| Compound | System | Functional | Remark | Isotropic hyperfine interaction with the indium-115 nucleus [MHz] | Weakest principal hyperfine coupling to the indium-115 nucleus [MHz] | Middle eigenvalue of the In-115 hyperfine matrix (ordered by magnitude) [MHz] | ¹¹⁵In hyperfine interaction along the principal axis of strongest coupling [MHz] |
|---|---|---|---|---|---|---|---|
| amorphous In-Ga-Zn oxide (In:Ga:Zn = 1:1:2) | In atom (neighbours O at 2.05, 2.12, 2.16, 2.24, 2.25 and 2.33 Å; nearest metal Zn at 3.01 Å; 4.72 Å from the defect) at an O vacancy holding two H (charge +1; as H2; the missing O was bonded to 2 In and 2 Zn; nearest metals In at 2.1 Å, Zn at 2.3 Å, In at 2.6 Å, Zn at 3.0 Å and Ga at 3.4 Å) | LAK on r2SCAN geometries | not checked against measurements; a learned potential made the glass; it may ionize in a larger cell; the isotropic part lacks core polarization; this form is never the stable one in HSE06 | 149 | 146 | 147 | 155 |
| low-density amorphous InGaZnO4 (4.75 g/cm³) | In atom (neighbours O at 2.12, 2.12, 2.16, 2.20 and 2.20 Å; nearest metal Zn at 2.98 Å; 5.64 Å from the defect) at an O vacancy holding one H (charge 0; as H on metal; the missing O was bonded to 2 Ga and 1 Zn; nearest metals Zn at 1.7 Å, Ga at 1.7 Å, Ga at 2.7 Å, Ga at 3.6 Å and In at 3.8 Å) | HSE06 on r2SCAN geometries | not checked against measurements; a learned potential made the glass; it may ionize in a larger cell; this method's Ga and In couplings were 30 to 70% too small in two measured radicals; the isotropic part lacks core polarization; this form is never the stable one in HSE06 | 483 | 465 | 466 | 517 |
| amorphous In-Ga oxide (In:Ga = 1:1) | In atom (neighbours O at 2.07, 2.10, 2.12 and 2.17 Å; nearest metal Ga at 2.99 Å; 2.06 Å from the defect) with the most spin in its sphere at an O vacancy (charge +1; the missing O was bonded to 3 In and 1 Ga; nearest metals In at 2.1 Å, In at 2.2 Å, In at 2.5 Å, Ga at 3.2 Å and Ga at 3.2 Å) | LAK on r2SCAN geometries | not checked against measurements; a learned potential made the glass; the isotropic part lacks core polarization; this form is never the stable one in HSE06 | 2065 | 1994 | 2000 | 2200 |
| amorphous mixed oxide of indium, gallium and zinc in the atomic proportions 1:3:2 | In atom (neighbours O at 2.07, 2.13, 2.16, 2.17 and 2.22 Å; nearest metal Ga at 2.97 Å; 5.39 Å from the defect) at an O vacancy holding one H (charge 0; as H on metal; the missing O was bonded to 2 Ga and 1 Zn; nearest metals Zn at 1.4 Å, Ga at 1.9 Å, Ga at 2.3 Å, Zn at 3.1 Å and Zn at 3.7 Å) | LAK on r2SCAN geometries | not checked against measurements; a learned potential made the glass; the isotropic part lacks core polarization; this form is never the stable one in HSE06 | 34.4 | 31.9 | 32.1 | 39.1 |
| amorphous mixed oxide of indium, gallium and zinc in the atomic proportions 2:3:1 | In atom (neighbours O at 2.11, 2.23, 2.23, 2.26, 2.29 and 2.33 Å; nearest metal Zn at 3.18 Å; 4.82 Å from the defect) at an O vacancy (charge +1; the missing O was bonded to 2 In and 2 Ga; nearest metals Ga at 1.9 Å, In at 2.0 Å, In at 2.6 Å, Ga at 2.7 Å and Zn at 3.0 Å) | HSE06 on r2SCAN geometries | not checked against measurements; a learned potential made the glass; this method's Ga and In couplings were 30 to 70% too small in two measured radicals; the isotropic part lacks core polarization; this form is never the stable one in HSE06 | 27.9 | 26.7 | 27.0 | 29.8 |